mercury(II) telluride (C2) was studied in PBEsol, where its hole effective mass (harmonic mean over directions) equals 0.612 m0. Measurements on HgTe (F-43m) find a hole mass of 0.5 m_e (density-of-states).

ZrSbSe(100) surface (Immm) (5.6 Å film) was studied in PBEsol (remark: doubtful), where its electronic density of states near the Fermi level (within about 0.2 eV) equals 0.429 states/eV per atom.

The Hg(Al) defect (site 1 of 5) in titanium trialuminide (I4/mmm) (4.17% Hg) was studied in r2SCAN+SOC, where its electronic density of states near the Fermi level (within about 0.4 eV) equals 0.392 states/eV per atom.

Within PBEsol, Rb3Cd2Cl7 (I4/mmm) is found to have a bulk modulus of 25 GPa.

Ti2Sn (P6_3/mmc) was studied in r2SCAN+D3(BJ)+SOC, where its electronic density of states near the Fermi level (within about 0.4 eV) equals 0.744 states/eV per atom.

Within vdW-DF2, Zr10Mo10B2C13 (P1) (far pair) is found to have an electronic density of states near the Fermi level (within about 0.4 eV) of 0.467 states/eV per atom.

Within HSE06, Ga substituting for Mg (site 1 of 2) in MgCdTe2 (R3m) (1 in 8) is found to have a calculated E_LUMO − E_HOMO of 0.000 eV.

Within r2SCAN+rVV10, the (100) surface of Mg2HfO4 (C2/m) (5.3 Å film) (remark: doubtful: it includes the strain energy of another functional's geometry) is found to have a surface formation energy of 0.96 J/m2.

In8AlGaP6Sb4 (C2) was studied in PET-MAD-S 1.6 (machine-learned potential), where its isotropic shear modulus μ (Hill approximation) equals 27.26 GPa, its VRH-averaged elastic modulus E equals 70.45 GPa, its largest normal-mode wavenumber at the simulation cell's Brillouin-zone center equals 351.0 cm-1, its ΔH_mix relative to In4AlP3Sb2 (Imm2) and In4GaP3Sb2 (Imm2) equals 0.340 meV/atom, its ν_H equals 0.292 and its H_V (empirical estimate) equals 4.116 GPa.

The Sb(Ge) defect in Mo4GaGeC2 (P-6m2) (1 in 4) was studied in optPBE-vdW, where its electronic density of states near the Fermi level (within about 0.4 eV) equals 0.600 states/eV per atom.

Within PBEsol, Ba5Sr4Mg(101) surface (P4/mmm) (17.2 Å film) is found to have a workfunction of 2.45 eV.

Within HSE06, Pt2AuCu(11-20) surface (P6_3/mmc) (6.9 Å film) is found to have a calculated E_gap of 0.00 eV.

Within PBEsol, the Ir(Rh) defect in Sr2Rh2Ga3 (C2/m) (1 in 8) (remark: doubtful: the cells may differ in a second way, such as a distortion that only some of them made, so their differences needn't come from the stated change) is found to have a ΔE_sub of 0.25 eV.

A neutral As-on-Sb antisite (site 3 of 4) in InGa4AsSb4 (Cm) (30-atom cell, from the pure elements) was studied in MACE-MPA-0 (machine-learned potential), where its defect formation energy equals -0.22 eV.

Within r2SCAN, a thin (001)-oriented layer of Au2Ag3Zn6 (about 10 Å thick (on the ordered crystal's own axes), with Cu for the outermost Au) is found to have a calculated E_gap of 0.00 eV.

PbCdSnTe3(100) surface (Imm2) (4.4 Å film) was studied in HSE06, where its EA equals 3.45 eV.

Within r2SCAN, the (101) surface of PdAg4Zn5 (P4/mmm) (12.1 Å film) is found to have a workfunction of 4.15 eV.

Within optPBE-vdW, the Y(i)^{0} defect in RbLi2YCl6 (R-3) (40-atom cell, from the pure elements) (remark: doubtful: it includes the strain energy of another functional's geometry) is found to have a defect formation energy of 2.15 eV.

Within PBEsol, a thin (010)-oriented layer of TaRu (about 10 Å thick) is found to have an electronic density of states near the Fermi level (within about 0.2 eV) of 0.895 states/eV per atom.

Within PET-MAD-S 1.6 (machine-learned potential), NaCl-type radium oxide(110) surface (4.0 Å film) is found to have a surface formation energy of 0.30 J/m2.

Within r2SCAN, the (001) surface of Hf2CrN3 (I4/mmm) (13.1 Å film) is found to have an average nearest-neighbour interatomic distance of 2.113 Å, a geometric slab thickness excluding atomic radii of 10.97 Å and a shortest interatomic distance of 2.016 Å.

Within r2SCAN, BaAg4Zn (P-6m2) is found to have an elastic stiffness c33 of 103.9 GPa, an elastic stiffness c44 of 20.29 GPa, a ν_H of 0.343, a v_L (polycrystal) of 3.412 km s⁻¹, a speed of sound (shear waves, polycrystal) of 1.666 km s⁻¹ and an elastic-constant Debye temperature T_D of 198.3 K.

Within HSE06, the (10-10) surface of IrPd2Te6 (P-31m) (6.2 Å film) is found to have a workfunction of 5.07 eV.

Within r2SCAN, YbPb3(111) surface (Pm-3m) (8.3 Å film) (remark: doubtful) is found to have an electronic density of states near the Fermi level (within about 0.2 eV) of 0.781 states/eV per atom.

Within r2SCAN, Ba3Al5 (P63/mmc) is found to have an electronic density of states near the Fermi level (within about 0.4 eV) of 0.426 states/eV per atom.

LaZnAl(110) surface (Pnma) (7.9 Å film) was studied in vdW-DF3-opt1, where its electronic density of states near the Fermi level (within about 0.2 eV) equals 0.820 states/eV per atom.

Within HSE06, Ba2InO3Br (P4/nmm) is found to have a calculated minimum direct energy gap of 3.850 eV.

Within TM, the Si(Al) defect (next to 6 Cu) in TiCu7Al5 (C2) (1 in 10) (remark: doubtful: it includes the strain energy of another functional's geometry) is found to have a ΔE_sub of -0.17 eV.

Within r2SCAN+SOC, a neutral H interstitial in BaSbAs2 (C2/m) (32-atom cell) is found to have an electronic density of states near the Fermi level (within about 0.4 eV) of 0.235 states/eV per atom.

AgVF6(100) surface (C2/m) (3.9 Å film) was studied in HSEsol+SOC, where its EA equals 6.31 eV.

A neutral Ti vacancy (site 3 of 3) in Ti3Pd4Al (Pmma) (32-atom cell) was studied in r2SCAN+rVV10, where its electronic density of states near the Fermi level (within about 0.4 eV) equals 0.747 states/eV per atom, its spin polarization around the Fermi energy equals 26.30 %, its net magnetic moment of the simulation cell (spin only) equals 8.795 Bohr magnetons and its largest on-site spin moment equals 0.817 Bohr magnetons.

A thin (11-20)-oriented layer of Ga3AlPSb3 (about 8 Å thick (on the ordered crystal's own axes), with Bi for the outermost Sb) was studied in HSE06, where its calculated E_gap equals 1.32 eV.